{"compound": "wurtzite InAs", "space_group": "P63mc, hexagonal", "system": "(10-10) face, 15.1 Å thick layer", "observed": "InAs (F-43m): surface energy = 0.43 J/m² (single crystal, (110) face, indentation)", "method": "TPSS", "remark": "doubtful: it includes the strain energy of another functional's geometry", "E_surf [J/m^2]": 0.38}
{"compound": "SnTi2PbO6", "space_group": "P4mm, tetragonal", "system": "substitutional fluorine on the oxygen site (F(O)) (1-fold site), 16.7% F-doped", "method": "r²SCAN", "a-axis lattice constant [Å]": 5.570, "cell parameter along the c axis [Å]": 4.280, "avg. dopant–NN distance [Å]": 2.049}
{"compound": "tetragonal Na3SbS4", "space_group": "P-421c", "method": "MACE-MPA-0 (machine-learned potential)", "formation enthalpy [eV/atom]": -0.78}
{"compound": "GaLiCl4", "space_group": "C2/m, monoclinic", "system": "sheet, 2 ML", "method": "PBE+D3(BJ)", "ionization potential (IP) [eV]": 7.78}
{"compound": "rock salt LiCl", "space_group": "Fm-3m, cubic", "system": "(110) face, 3.6 Å thick layer", "method": "HSE06@PBE", "ionization potential (IP) [eV]": 8.12}
{"compound": "Ga4P2SbAs", "space_group": "I-4", "method": "SevenNet-l3i5 (machine-learned potential)", "shear modulus (VRH average) [GPa]": 32.97, "Young's modulus (Voigt–Reuss–Hill average) [GPa]": 84.02, "frequency of the highest optical mode at Γ in the computed cell [cm-1]": 318.3, "VRH Poisson's ratio": 0.274, "empirically predicted hardness HV [GPa]": 4.979, "longitudinal acoustic velocity (polycrystalline average) [km s⁻¹]": 4.723}
{"compound": "Ge", "system": "(001) face, 8.5-Å-thick slab passivated with hydrogen", "method": "LAK", "computed smallest direct gap [eV]": 1.880}
{"compound": "LaSi2TaO8", "space_group": "I-4m2, tetragonal", "method": "GGA-PBE", "remark": "doubtful", "electron effective mass [m0]": 2.22}
{"compound": "ordered Sr0.5Ca0.5Te", "space_group": "P4/mmm, tetragonal", "system": "(110) face, 9.7 Å thick layer", "method": "LAK", "ionization potential (IP) [eV]": 4.79}
{"compound": "ordered Hf0.5Zr0.5N", "space_group": "I41/amd, tetragonal", "system": "neutral antisite zirconium on the hafnium sublattice (Zr(Hf)), 32 atoms/cell", "method": "GGA-PBE", "density of states within about 0.4 eV of the Fermi energy [states/eV per atom]": 0.305}
{"compound": "GaAl2P2As", "space_group": "P3m1, trigonal", "system": "(11-20) face, 3.9 Å thick layer", "method": "SCAN", "ionization potential (IP) [eV]": 5.99}
{"compound": "ordered CdSe0.5Te0.5", "space_group": "P3m1, trigonal", "method": "HSE06@PBE", "computed bandgap energy [eV]": 0.94}